Relaxed structures from a DFT study of Ni on Zn's site in Zn4SeS3 (P-43m)

They can include metastable forms and reference structures, such as a clean host or a free molecule. Learned potentials proposed many of the starting structures, and made any amorphous part.

A periodic cell (NiS18Se6Zn23, charge -1, net moment 1 μB), relaxed in HSE06:
48
Lattice="-5.4591 -5.4591 5.4591 -5.4591 5.4591 5.4591 -5.4591 0 -10.9182" pbc="T T T"
S -8.17 -0.003 -8.189
Zn -6.84 1.426 -6.868
Zn -9.485 -1.417 -6.849
S -8.201 -2.748 -5.474
Se -10.909 -0.018 -5.458
Se -5.461 -0.012 -5.466
S -8.189 2.729 -5.452
Se -10.845 -5.397 -5.392
Zn -6.879 -1.432 -4.102
Zn -9.518 1.4 -4.061
Zn -12.268 4.097 -4.087
Ni -9.44 -3.992 -3.983
Zn -12.302 -1.414 -4.028
S -10.929 -2.751 -2.749
S -13.642 0 -2.715
S -8.193 -0.022 -2.738
S -2.715 0 -2.725
S -10.905 2.736 -2.73
S -5.443 2.714 -2.726
Zn -6.883 -4.106 -1.426
Zn -14.997 -1.362 -1.354
Zn -9.562 -1.435 -1.424
Zn -4.058 -1.404 -1.405
Zn -12.321 1.43 -1.384
Zn -6.862 1.379 -1.411
Zn -9.49 4.073 -1.411
S -8.187 -2.743 -0.006
Se -10.919 -0.011 -0.005
Se -5.45 0.001 0.008
S -8.173 2.71 0.01
Zn -9.516 -4.079 1.39
Zn -12.327 -1.389 1.42
Zn -6.859 -1.412 1.395
Zn -9.528 1.388 1.395
Zn -4.037 1.399 1.411
Zn -6.846 4.055 1.402
S -5.462 -2.734 2.728
S -13.653 -0.022 2.716
S -8.182 0 2.731
S -10.921 2.719 2.734
S -5.448 2.727 2.735
Zn -6.81 -4.099 4.101
Zn -9.512 -1.408 4.066
Zn -6.843 1.395 4.073
S -8.179 -2.736 5.455
Se -10.906 0.005 5.464
S -8.183 2.735 5.458
Zn -9.502 1.401 6.874

A periodic cell (NiS18Se6Zn23, charge -2), relaxed in HSE06:
48
Lattice="-5.4591 -5.4591 5.4591 -5.4591 5.4591 5.4591 -5.4591 0 -10.9182" pbc="T T T"
Zn -6.816 1.454 -6.912
Zn -9.457 -1.444 -6.828
Se -5.48 -0.021 -5.478
S -8.202 2.727 -5.477
Se -10.815 -5.36 -5.355
S -8.265 -2.794 -5.416
Zn -6.929 -1.462 -4.127
Zn -9.532 1.408 -4.076
Zn -12.286 -1.444 -3.995
Ni -9.412 -3.958 -3.948
S -10.876 -2.798 -2.806
S -8.208 -0.019 -2.75
S -2.733 -0.011 -2.745
S -10.934 2.723 -2.743
S -5.464 2.716 -2.741
Zn -6.946 -4.104 -1.489
Zn -9.585 -1.464 -1.473
Zn -9.496 4.098 -1.464
Zn -4.068 -1.419 -1.422
Zn -6.881 1.379 -1.428
Zn -12.373 1.455 -1.357
S -8.201 -2.741 -0.017
Se -10.938 -0.022 -0.027
Se -5.467 -0.007 -0.007
S -8.195 2.712 -0.01
Zn -9.537 -4.082 1.367
Zn -12.381 -1.361 1.425
Zn -6.87 -1.427 1.39
Zn -9.555 1.377 1.37
Zn -4.036 1.389 1.399
Zn -6.857 4.047 1.38
S -5.473 -2.735 2.731
S -13.718 0.027 2.66
S -8.198 -0.008 2.722
S -2.718 -0.008 2.717
S -10.929 2.716 2.715
S -5.463 2.715 2.716
Zn -6.801 -4.139 4.112
Zn -9.529 -1.422 4.064
Zn -6.85 1.38 4.066
Zn -4.124 4.114 4.115
S -8.181 -2.743 5.444
Se -10.935 0.01 5.431
S -8.202 2.713 5.449
Se -5.462 -0.033 5.457
Zn -6.8 4.11 6.792
Zn -9.526 1.383 6.872
S -8.196 -0.006 8.194

A periodic cell (NiS18Se6Zn23, charge +2), relaxed in HSE06:
48
Lattice="-5.4591 -5.4591 5.4591 -5.4591 5.4591 5.4591 -5.4591 0 -10.9182" pbc="T T T"
Zn -6.871 -1.381 -9.441
S -8.235 -0.041 -8.132
Zn -6.969 1.326 -6.753
S -8.164 -2.929 -5.445
Se -10.921 -0.063 -5.433
Se -5.492 -0.034 -5.427
S -8.231 2.731 -5.426
Se -10.779 -5.29 -5.282
Ni -9.514 -3.835 -4.022
Zn -6.847 -1.458 -4.003
Zn -9.527 1.353 -4.047
Zn -4.086 1.381 -4.007
S -10.962 -2.916 -2.71
S -8.203 -0.062 -2.734
S -2.707 -0.006 -2.682
S -10.903 2.728 -2.746
S -5.519 2.746 -2.741
Zn -12.244 1.322 -1.488
Zn -6.848 -4.002 -1.402
Zn -9.478 -1.47 -1.393
Zn -14.936 -1.367 -1.376
Zn -4.056 -1.398 -1.364
Zn -6.878 1.382 -1.4
Zn -9.567 4.086 -1.409
S -8.207 -2.779 0.024
Se -10.895 -0.042 -0.043
Se -5.482 -0.005 0.013
S -8.198 2.771 -0.042
Zn -12.326 -1.382 1.354
Zn -6.874 -1.408 1.405
Zn -9.485 1.385 1.368
Zn -6.867 4.059 1.406
Zn -4.12 1.387 1.454
S -13.789 0.156 2.574
S -5.462 -2.776 2.718
S -8.185 -0.005 2.738
S -10.875 2.707 2.729
S -5.468 2.781 2.798
Zn -9.543 -1.403 4.038
Zn -6.903 -3.99 4.058
Zn -4.124 -1.467 4.066
Zn -6.856 1.382 4.078
Se -10.955 -0.005 5.426
S -8.249 -2.761 5.478
S -8.134 2.762 5.483
Zn -6.909 -1.446 6.815
Zn -9.513 1.395 6.811
S -8.185 -0.026 8.159

A periodic cell (NiS18Se6Zn23, charge +2, net moment 2 μB), relaxed in HSE06:
48
Lattice="-5.4591 -5.4591 5.4591 -5.4591 5.4591 5.4591 -5.4591 0 -10.9182" pbc="T T T"
Zn -6.877 -1.406 -9.478
Zn -6.879 1.363 -6.841
S -8.19 2.722 -5.464
Se -10.881 -5.421 -5.399
S -8.24 -2.803 -5.4
Se -10.918 -0.006 -5.437
Se -5.49 -0.037 -5.447
Ni -9.524 -4.061 -4.052
Zn -6.87 -1.424 -4.021
Zn -9.517 1.425 -4.043
S -10.88 -2.804 -2.772
S -13.64 -0.027 -2.731
S -8.205 -0.011 -2.725
S -2.729 -0.004 -2.708
S -10.938 2.721 -2.712
S -5.481 2.736 -2.727
Zn -6.864 -4.032 -1.391
Zn -14.959 -1.404 -1.392
Zn -9.498 -1.43 -1.391
Zn -4.067 -1.399 -1.392
Zn -12.317 1.362 -1.395
Zn -6.866 1.422 -1.392
Zn -9.541 4.053 -1.386
S -8.197 -2.753 0.022
Se -10.911 -0.037 -0.009
Se -5.485 -0.01 0.005
S -8.188 2.743 0
Zn -9.548 -4.074 1.414
Zn -12.327 -1.41 1.385
Zn -6.868 -1.417 1.419
Zn -9.525 1.4 1.388
Zn -4.083 1.399 1.43
Zn -6.866 4.067 1.416
S -5.46 -2.759 2.737
S -13.711 0.046 2.677
S -8.194 -0.006 2.738
S -10.915 2.716 2.738
S -2.755 -0.029 2.753
S -5.468 2.74 2.759
Zn -6.881 -4.039 4.061
Zn -9.538 -1.404 4.056
Zn -4.093 -1.429 4.074
Zn -6.884 1.417 4.058
Se -10.94 -0.004 5.447
S -8.215 -2.753 5.468
S -8.185 2.737 5.471
Zn -6.876 -1.428 6.842
Zn -9.517 1.387 6.857

A periodic cell (NiS18Se6Zn23, charge +4), relaxed in HSE06 with forces of up to 0.18 eV/Å left:
48
Lattice="-5.4591 -5.4591 5.4591 -5.4591 5.4591 5.4591 -5.4591 0 -10.9182" pbc="T T T"
Zn -6.891 -1.413 -9.428
Zn -6.93 1.323 -6.816
Se -5.468 -0.015 -5.474
S -8.187 2.736 -5.46
Se -10.905 -0.028 -5.441
Se -10.761 -5.241 -5.255
S -8.25 -2.888 -5.334
Zn -9.515 1.399 -4.055
Zn -6.833 -1.408 -3.991
Ni -9.471 -3.985 -3.935
S -10.912 -2.828 -2.867
S -8.18 -0.006 -2.735
S -2.679 0.002 -2.686
S -10.906 2.749 -2.723
S -5.458 2.708 -2.735
Zn -12.263 1.332 -1.453
Zn -6.796 -3.979 -1.405
Zn -14.899 -1.397 -1.418
Zn -9.428 -1.446 -1.421
Zn -4.04 -1.372 -1.382
Zn -6.841 1.409 -1.384
Zn -9.524 4.047 -1.388
S -8.196 -2.778 0.001
Se -10.881 -0.029 -0.044
Se -5.464 -0.006 0.014
S -8.159 2.769 -0.025
Zn -12.23 -1.472 1.33
Zn -9.507 -4.094 1.441
Zn -6.866 -1.407 1.396
Zn -9.454 1.398 1.373
Zn -4.115 1.419 1.448
Zn -6.847 4.081 1.404
S -13.643 0.089 2.565
S -5.459 -2.755 2.718
S -8.162 -0.004 2.733
S -10.857 2.725 2.706
S -2.774 -0.026 2.753
S -5.461 2.8 2.787
Zn -6.917 -3.964 4.034
Zn -9.53 -1.382 4.019
Zn -4.134 -1.438 4.048
Zn -6.859 1.413 4.042
Se -10.923 0.014 5.432
S -8.249 -2.741 5.474
S -8.127 2.769 5.463
Zn -6.94 -1.366 6.781
Zn -9.51 1.44 6.811
S -8.204 0.021 8.161

A periodic cell (NiS18Se6Zn23, charge +4), relaxed in HSE06:
48
Lattice="-5.4591 -5.4591 5.4591 -5.4591 5.4591 5.4591 -5.4591 0 -10.9182" pbc="T T T"
Zn -6.862 -1.398 -9.467
S -8.206 -0.014 -8.166
Zn -6.869 1.392 -6.856
Se -10.897 0.01 -5.466
Se -5.469 -0.008 -5.451
S -8.165 2.745 -5.469
Se -10.853 -5.421 -5.411
S -8.216 -2.791 -5.402
Ni -9.501 -4.062 -4.066
Zn -6.857 -1.424 -4.02
Zn -9.504 1.441 -4.041
S -10.851 -2.786 -2.796
S -13.612 -0.008 -2.751
S -8.175 0.005 -2.733
S -2.708 0.006 -2.722
S -10.917 2.736 -2.717
Zn -6.857 -4.033 -1.394
Zn -14.931 -1.39 -1.414
Zn -9.477 -1.432 -1.408
Zn -4.043 -1.393 -1.389
Zn -12.301 1.383 -1.405
Zn -6.857 1.434 -1.405
Zn -9.529 4.067 -1.393
S -8.179 -2.739 0.008
Se -10.876 -0.017 -0.024
Se -5.463 0.002 -0.003
S -8.18 2.75 -0.017
Zn -9.515 -4.058 1.419
Zn -12.311 -1.39 1.399
Zn -6.856 -1.421 1.416
Zn -9.491 1.411 1.404
Zn -4.065 1.42 1.428
Zn -6.876 4.056 1.41
S -10.917 -2.713 2.72
S -5.441 -2.747 2.72
S -8.164 0 2.738
S -13.688 0.06 2.669
S -10.885 2.727 2.734
S -5.45 2.759 2.744
Zn -6.856 -4.038 4.05
Zn -9.515 -1.407 4.055
Zn -4.075 -1.437 4.062
Zn -6.886 1.446 4.055
Se -10.911 0.003 5.443
S -8.192 -2.74 5.451
S -8.164 2.756 5.469
Zn -6.874 -1.433 6.845
Zn -9.5 1.403 6.85

A periodic cell (NiS18Se6Zn23, charge +4, net moment 4 μB), relaxed in HSE06:
48
Lattice="-5.4591 -5.4591 5.4591 -5.4591 5.4591 5.4591 -5.4591 0 -10.9182" pbc="T T T"
Zn -6.861 -1.388 -9.481
S -8.193 -0.023 -8.168
Zn -6.868 1.389 -6.866
Zn -9.506 -1.422 -6.845
S -8.184 2.724 -5.485
Se -10.876 -5.415 -5.425
S -8.219 -2.798 -5.404
Se -5.474 -0.018 -5.45
Ni -9.513 -4.068 -4.064
Zn -12.321 -1.434 -4.053
Zn -6.864 -1.424 -4.029
Zn -9.495 1.464 -4.04
S -10.868 -2.806 -2.779
S -8.22 -0.017 -2.759
S -13.624 -0.02 -2.738
S -2.711 0.022 -2.729
S -10.936 2.723 -2.721
S -5.484 2.738 -2.731
Zn -6.868 -4.044 -1.424
Zn -14.945 -1.389 -1.411
Zn -9.506 -1.43 -1.418
Zn -4.039 -1.384 -1.404
Zn -12.317 1.384 -1.4
Zn -6.896 1.399 -1.423
Zn -9.531 4.062 -1.409
S -8.176 -2.738 0.004
Se -10.887 -0.023 -0.003
Se -5.467 0.004 -0.005
S -8.182 2.746 -0.016
Zn -9.529 -4.048 1.414
Zn -12.335 -1.399 1.374
Zn -6.869 -1.422 1.425
Zn -9.496 1.415 1.398
Zn -4.06 1.407 1.443
Zn -6.869 4.072 1.396
S -5.433 -2.733 2.723
S -13.699 0.044 2.671
S -10.895 2.728 2.737
S -5.457 2.764 2.728
S -8.158 -0.003 2.758
Zn -9.522 -1.416 4.049
Zn -6.858 -4.017 4.06
Zn -6.862 1.479 4.058
Se -10.914 0.013 5.444
Se -5.478 -0.024 5.446
S -8.21 -2.745 5.461
S -8.174 2.767 5.465
Zn -9.482 1.406 6.851

A periodic cell (NiS18Se6Zn23, charge +2), relaxed in DD-RSH-CAM:
48
Lattice="-5.4591 -5.4591 5.4591 -5.4591 5.4591 5.4591 -5.4591 0 -10.9182" pbc="T T T"
Zn -6.854 -1.391 -9.461
S -8.212 -0.028 -8.161
Zn -6.947 1.349 -6.768
S -8.132 -2.824 -5.484
Se -10.854 -5.37 -5.356
Se -10.921 -0.071 -5.437
Se -5.468 -0.014 -5.438
S -8.238 2.733 -5.43
Zn -9.531 1.364 -4.052
Ni -9.513 -3.846 -4.02
Zn -6.84 -1.44 -4.049
S -10.997 -2.797 -2.67
S -8.206 -0.065 -2.738
S -2.716 -0.016 -2.697
S -10.898 2.723 -2.739
S -5.512 2.741 -2.736
Zn -12.269 1.344 -1.483
Zn -6.85 -4.023 -1.402
Zn -14.983 -1.367 -1.382
Zn -9.499 -1.444 -1.38
Zn -4.055 -1.41 -1.377
Zn -6.88 1.381 -1.405
Zn -9.534 4.081 -1.404
S -8.211 -2.769 0.017
Se -10.923 -0.026 -0.007
Se -5.479 -0.018 0.006
S -8.197 2.739 -0.027
Zn -9.546 -4.073 1.44
Zn -12.356 -1.389 1.387
Zn -6.866 -1.421 1.41
Zn -9.483 1.394 1.383
Zn -4.107 1.386 1.439
Zn -6.868 4.039 1.406
S -5.455 -2.779 2.733
S -8.187 -0.022 2.744
S -13.737 0.088 2.653
S -10.887 2.713 2.732
S -5.467 2.743 2.773
Zn -9.542 -1.419 4.048
Zn -6.904 -4.023 4.06
Zn -4.086 -1.449 4.054
Zn -6.854 1.381 4.075
Se -10.947 -0.009 5.441
S -8.233 -2.751 5.475
S -8.143 2.749 5.476
Zn -9.505 1.396 6.83
Zn -6.904 -1.44 6.863
S -8.205 -0.016 8.168

A periodic cell (NiS18Se6Zn23, charge +2), relaxed in DD-RSH-CAM:
48
Lattice="-5.4591 -5.4591 5.4591 -5.4591 5.4591 5.4591 -5.4591 0 -10.9182" pbc="T T T"
Zn -6.86 -1.4 -9.478
Zn -6.919 1.367 -6.795
Zn -9.502 4.052 -6.829
S -8.155 -2.745 -5.517
Se -5.445 -0.017 -5.459
Se -10.904 -5.424 -5.415
S -8.213 2.713 -5.424
Zn -6.848 -1.427 -4.054
Zn -9.545 1.367 -4.055
Ni -9.499 -3.896 -4.032
S -10.996 -2.75 -2.683
S -8.2 -0.06 -2.733
S -2.712 -0.018 -2.692
S -10.91 2.716 -2.735
S -5.479 2.712 -2.716
Zn -6.889 -4.07 -1.414
Zn -9.506 -1.436 -1.375
Zn -4.052 -1.426 -1.377
Zn -12.291 1.379 -1.438
Zn -6.883 1.374 -1.409
Zn -9.524 4.047 -1.414
S -8.201 -2.772 0.013
Se -10.951 -0.04 0.006
Se -5.47 -0.02 0.003
S -8.192 2.718 -0.012
Zn -9.531 -4.074 1.449
Zn -12.351 -1.418 1.436
Zn -6.871 -1.423 1.406
Zn -9.481 1.395 1.406
Zn -4.085 1.403 1.408
Zn -6.869 4.043 1.403
S -5.463 -2.735 2.73
S -13.712 0.02 2.681
S -8.197 -0.024 2.731
S -2.743 0.006 2.731
S -10.919 2.696 2.726
S -5.468 2.738 2.764
Zn -4.067 -1.402 4.045
Zn -6.879 -4.002 4.068
Zn -9.542 -1.404 4.065
Zn -6.862 1.386 4.079
S -8.221 -2.731 5.47
Se -10.931 -0.006 5.465
Se -5.47 -0.047 5.469
S -8.17 2.729 5.48
Zn -6.907 -1.403 6.855
Zn -9.527 1.413 6.858
S -8.213 -0.007 8.197

A periodic cell (NiS18Se6Zn23, net moment 2 μB), relaxed in DD-RSH-CAM:
48
Lattice="-5.4591 -5.4591 5.4591 -5.4591 5.4591 5.4591 -5.4591 0 -10.9182" pbc="T T T"
Zn -6.842 -1.386 -9.523
Zn -6.896 1.38 -6.829
S -8.139 -2.736 -5.499
Se -10.917 -0.025 -5.458
Se -5.452 0.003 -5.461
Se -10.884 -5.434 -5.428
S -8.199 2.735 -5.445
Ni -9.518 -3.961 -4.052
Zn -6.839 -1.406 -4.064
Zn -9.519 1.385 -4.063
S -10.964 -2.727 -2.679
S -8.188 -0.018 -2.736
S -2.723 -0.001 -2.725
S -10.899 2.733 -2.741
S -5.466 2.727 -2.738
Zn -6.86 -4.078 -1.408
Zn -14.985 -1.387 -1.386
Zn -9.518 -1.403 -1.385
Zn -4.055 -1.4 -1.397
Zn -12.285 1.382 -1.436
Zn -6.86 1.391 -1.405
Zn -9.509 4.076 -1.413
S -8.183 -2.741 -0.003
Se -10.913 0.004 0.002
Se -5.456 -0.001 0.002
S -8.187 2.73 -0.011
Zn -9.515 -4.06 1.404
Zn -12.325 -1.384 1.402
Zn -6.859 -1.401 1.397
Zn -9.509 1.402 1.398
Zn -4.064 1.406 1.403
Zn -6.859 4.059 1.397
S -5.463 -2.733 2.726
S -13.67 0.025 2.698
S -8.181 0 2.733
S -2.737 -0.006 2.724
S -10.912 2.721 2.734
S -5.461 2.735 2.736
Zn -4.055 -1.414 4.05
Zn -6.846 -4.074 4.071
Zn -9.524 -1.401 4.051
Zn -6.85 1.395 4.069
S -8.195 -2.734 5.449
Se -10.912 0 5.461
S -8.178 2.735 5.462
Zn -6.875 -1.41 6.859
Zn -9.515 1.406 6.855
S -8.193 -0.005 8.184

A periodic cell (NiS18Se6Zn23, charge -1, net moment 1 μB), relaxed in DD-RSH-CAM with forces of up to 0.11 eV/Å left:
48
Lattice="-5.4591 -5.4591 5.4591 -5.4591 5.4591 5.4591 -5.4591 0 -10.9182" pbc="T T T"
S -8.173 -0.005 -8.189
Zn -9.488 -1.416 -6.85
Zn -6.842 1.421 -6.865
S -8.187 -2.735 -5.481
Se -10.912 -0.017 -5.46
Se -5.458 -0.01 -5.465
S -8.189 2.727 -5.452
Se -10.866 -5.415 -5.413
Zn -6.872 -1.427 -4.1
Zn -9.518 1.396 -4.061
Zn -12.273 4.093 -4.087
Ni -9.439 -3.996 -3.984
Zn -12.304 -1.413 -4.032
S -10.936 -2.739 -2.735
S -13.642 -0.002 -2.718
S -8.191 -0.022 -2.735
S -2.718 0 -2.728
S -10.905 2.734 -2.731
S -5.442 2.714 -2.727
Zn -6.875 -4.105 -1.418
Zn -14.997 -1.366 -1.359
Zn -9.56 -1.429 -1.418
Zn -4.058 -1.402 -1.404
Zn -12.318 1.426 -1.387
Zn -6.861 1.38 -1.41
Zn -9.491 4.07 -1.408
S -8.185 -2.74 -0.006
Se -10.918 -0.008 -0.001
Se -5.45 0.002 0.007
S -8.173 2.71 0.011
Zn -9.514 -4.076 1.389
Zn -12.323 -1.392 1.419
Zn -6.86 -1.409 1.394
Zn -9.528 1.39 1.398
Zn -4.037 1.399 1.409
Zn -6.845 4.055 1.402
S -5.465 -2.732 2.726
S -13.639 -0.03 2.731
S -8.182 0.002 2.731
S -10.92 2.721 2.737
S -5.448 2.725 2.733
Zn -6.816 -4.098 4.095
Zn -9.513 -1.407 4.064
Zn -6.844 1.397 4.072
S -8.181 -2.735 5.452
Se -10.901 0.005 5.468
S -8.186 2.733 5.458
Zn -9.502 1.402 6.875

A periodic cell (NiS18Se6Zn23, charge -2), relaxed in DD-RSH-CAM with forces of up to 0.11 eV/Å left:
48
Lattice="-5.4591 -5.4591 5.4591 -5.4591 5.4591 5.4591 -5.4591 0 -10.9182" pbc="T T T"
Zn -6.815 1.45 -6.913
Zn -9.459 -1.445 -6.826
Se -5.484 -0.024 -5.474
S -8.199 2.723 -5.479
S -8.269 -2.798 -5.42
Se -10.807 -5.353 -5.348
Zn -6.934 -1.467 -4.13
Zn -9.532 1.404 -4.076
Zn -12.285 -1.445 -3.997
Ni -9.408 -3.956 -3.943
S -10.88 -2.802 -2.809
S -8.206 -0.02 -2.748
S -2.731 -0.005 -2.744
S -10.936 2.718 -2.741
S -5.464 2.717 -2.745
Zn -6.949 -4.108 -1.492
Zn -9.587 -1.468 -1.477
Zn -9.499 4.097 -1.463
Zn -4.066 -1.417 -1.421
Zn -6.881 1.382 -1.428
Zn -12.375 1.451 -1.356
S -8.199 -2.738 -0.019
Se -10.935 -0.026 -0.031
Se -5.465 -0.004 -0.007
S -8.198 2.713 -0.009
Zn -9.537 -4.081 1.364
Zn -12.381 -1.362 1.421
Zn -6.87 -1.425 1.39
Zn -9.558 1.377 1.37
Zn -4.033 1.39 1.399
Zn -6.857 4.05 1.38
S -5.475 -2.734 2.733
S -13.721 0.019 2.658
S -8.199 -0.005 2.722
S -2.72 -0.011 2.719
S -10.931 2.718 2.717
S -5.459 2.718 2.717
Zn -6.795 -4.141 4.117
Zn -9.531 -1.419 4.063
Zn -6.851 1.383 4.065
Zn -4.123 4.117 4.12
S -8.18 -2.74 5.441
Se -10.936 0.015 5.431
Se -5.465 -0.032 5.454
S -8.199 2.717 5.454
Zn -6.794 4.114 6.793
Zn -9.526 1.384 6.874
S -8.195 -0.009 8.192

A periodic cell (NiS18Se6Zn23, charge -2), relaxed in DD-RSH-CAM:
48
Lattice="-5.4591 -5.4591 5.4591 -5.4591 5.4591 5.4591 -5.4591 0 -10.9182" pbc="T T T"
Zn -6.804 -1.334 -9.549
Zn -9.493 -1.424 -6.862
Zn -6.847 1.356 -6.85
S -8.199 -2.785 -5.558
Se -10.909 -0.013 -5.454
S -8.206 2.722 -5.506
Se -10.819 -5.354 -5.364
Se -5.536 -0.091 -5.396
Zn -4.096 1.323 -4.053
Zn -9.518 1.455 -4.061
Zn -7.032 -1.602 -3.952
Ni -9.323 -3.896 -3.869
S -11.019 -2.784 -2.758
S -2.698 -0.002 -2.706
S -8.198 0.063 -2.743
S -10.953 2.72 -2.738
Zn -7.113 -3.899 -1.651
Zn -9.416 -1.602 -1.585
Zn -4.028 -1.411 -1.396
Zn -12.311 1.348 -1.399
Zn -6.883 1.453 -1.429
Zn -9.544 4.042 -1.386
Se -10.855 -0.094 -0.081
Se -5.478 -0.002 -0.024
S -8.183 2.723 0.03
S -8.219 -2.754 0.096
Zn -12.314 -1.416 1.365
Zn -6.862 -1.41 1.414
Zn -9.523 1.331 1.353
Zn -4.073 1.407 1.384
Zn -6.835 4.102 1.364
S -10.892 -2.735 2.721
S -5.461 -2.739 2.723
S -13.677 -0.143 2.701
S -8.176 -0.003 2.744
S -2.754 0.001 2.702
S -10.816 2.706 2.713
S -5.463 2.752 2.723
Zn -6.806 -4.088 4.115
Zn -9.566 -1.358 4.075
Zn -6.843 1.407 4.069
S -8.219 -2.723 5.429
Se -11.02 0.096 5.358
S -8.163 2.736 5.48
Zn -9.562 1.378 6.812
Zn -6.873 -1.425 6.869
S -8.224 0 8.149
Zn -9.56 -1.335 9.555

A periodic cell (NiS18Se6Zn23, charge +4), relaxed in DD-RSH-CAM:
48
Lattice="-5.4591 -5.4591 5.4591 -5.4591 5.4591 5.4591 -5.4591 0 -10.9182" pbc="T T T"
Zn -6.861 -1.394 -9.478
Zn -6.909 1.394 -6.875
Se -5.46 0.014 -5.5
S -8.189 2.758 -5.468
S -8.22 -2.766 -5.401
Se -10.9 -0.01 -5.445
Se -10.839 -5.357 -5.337
Zn -6.841 -1.4 -4.066
Zn -9.514 1.439 -4.061
Ni -9.478 -4 -3.918
S -10.965 -2.69 -2.778
S -5.448 2.704 -2.762
S -8.17 0.014 -2.744
S -2.693 -0.027 -2.719
S -10.898 2.752 -2.712
Zn -6.79 -4.003 -1.405
Zn -9.468 -1.419 -1.425
Zn -4.032 -1.399 -1.403
Zn -14.965 -1.348 -1.382
Zn -12.312 1.407 -1.406
Zn -6.84 1.429 -1.391
Zn -9.468 4.079 -1.409
S -8.195 -2.761 -0.025
Se -5.481 -0.051 -0.015
Se -10.887 0.006 -0.036
S -8.16 2.749 -0.011
Zn -9.495 -4.1 1.418
Zn -12.266 -1.432 1.368
Zn -6.866 -1.443 1.423
Zn -9.453 1.403 1.398
Zn -4.091 1.401 1.436
Zn -6.836 4.041 1.423
S -5.466 -2.771 2.746
S -13.569 0.021 2.686
S -8.171 -0.041 2.737
S -2.77 -0.03 2.734
S -10.88 2.74 2.683
S -5.434 2.748 2.783
Zn -9.523 -1.43 4.038
Zn -6.878 1.415 4.029
Zn -6.891 -4.067 4.068
Zn -4.092 -1.448 4.063
Se -10.905 -0.016 5.437
S -8.226 -2.773 5.462
S -8.148 2.736 5.463
Zn -6.95 -1.368 6.814
Zn -9.511 1.436 6.861
S -8.205 0.031 8.181

A periodic cell (NiS18Se6Zn23, charge +4), relaxed in DD-RSH-CAM with forces of up to 0.14 eV/Å left:
48
Lattice="-5.4591 -5.4591 5.4591 -5.4591 5.4591 5.4591 -5.4591 0 -10.9182" pbc="T T T"
Zn -6.807 1.464 -6.97
S -8.045 -2.578 -5.578
Se -10.86 0.056 -5.5
Se -5.397 0.075 -5.537
S -8.057 2.794 -5.51
Ni -9.281 -3.963 -4.116
Zn -9.416 1.466 -4.13
Zn -6.842 -1.377 -3.977
Zn -4.044 1.388 -3.892
S -10.819 -2.698 -2.859
S -10.855 2.833 -2.881
S -8.174 0.038 -2.758
S -5.5 -2.759 -2.698
S -2.741 -0.079 -2.663
S -13.593 0.023 -2.74
S -5.475 2.702 -2.667
Zn -9.472 -1.411 -1.455
Zn -12.254 1.508 -1.544
Zn -14.903 -1.404 -1.423
Zn -6.873 1.365 -1.356
Zn -9.492 4.046 -1.44
Zn -6.867 -4.11 -1.335
Zn -4.129 -1.42 -1.345
Se -10.953 -0.008 -0.11
S -8.268 -2.8 0.005
Se -16.217 0.056 0.042
S -8.264 2.674 -0.008
Se -5.538 -0.067 0.057
Zn -1.5 -1.372 1.365
Zn -4.125 1.376 1.396
Zn -6.924 3.983 1.438
Zn -6.899 -1.5 1.465
Zn -12.278 -1.402 1.502
Zn -9.468 1.453 1.544
S -13.63 0.005 2.744
S -2.712 0.062 2.692
S -5.452 -2.806 2.818
S -8.236 -0.073 2.75
S -5.453 2.696 2.802
Zn -4.042 -1.355 3.981
Zn -6.965 -4.064 4.079
Zn -9.546 -1.437 4.121
Zn -6.989 1.401 4.058
S -8.204 -2.75 5.501
Se -10.937 -0.063 5.531
S -8.235 2.718 5.481
Zn -6.884 -1.413 6.853
Zn -9.534 1.365 6.885

A periodic cell (NiS18Se6Zn23, charge +4, net moment 4 μB), relaxed in DD-RSH-CAM:
48
Lattice="-5.4591 -5.4591 5.4591 -5.4591 5.4591 5.4591 -5.4591 0 -10.9182" pbc="T T T"
Zn -6.883 -1.42 -9.492
Zn -6.888 1.357 -6.9
S -8.089 -2.604 -5.536
Se -5.405 0.032 -5.495
S -8.188 2.663 -5.465
Se -10.917 -5.423 -5.423
Ni -9.324 -3.994 -4.118
Zn -9.543 1.38 -4.05
Zn -12.323 -1.431 -4.013
Zn -6.863 -1.382 -3.964
S -10.885 -2.863 -2.819
S -5.429 -2.707 -2.739
S -13.639 -0.009 -2.706
S -8.224 -0.014 -2.722
S -2.688 0.007 -2.675
S -10.897 2.719 -2.732
S -5.465 2.697 -2.703
Zn -6.825 -4.067 -1.437
Zn -9.536 -1.481 -1.443
Zn -14.886 -1.432 -1.384
Zn -4.026 -1.403 -1.38
Zn -12.312 1.42 -1.426
Zn -6.968 1.409 -1.382
Zn -9.483 4.038 -1.415
S -8.201 -2.785 -0.033
Se -10.91 -0.077 -0.012
Se -5.438 0.047 -0.006
S -8.194 2.75 0.021
Zn -12.37 -1.466 1.411
Zn -6.957 -1.439 1.425
Zn -9.54 1.405 1.361
Zn -6.854 4.082 1.41
Zn -9.464 -4.067 1.502
Zn -4.08 1.462 1.454
S -5.456 -2.689 2.695
S -13.653 -0.016 2.695
S -8.213 0.015 2.699
S -2.743 0.018 2.692
S -5.483 2.784 2.803
Zn -9.531 -1.373 4.048
Zn -4.083 -1.349 4.018
Zn -6.863 -3.984 4.066
Zn -6.903 1.407 4.063
Se -5.512 -0.026 5.442
S -8.208 -2.696 5.459
Se -10.909 -0.002 5.471
S -8.189 2.733 5.477
Zn -9.512 1.42 6.862
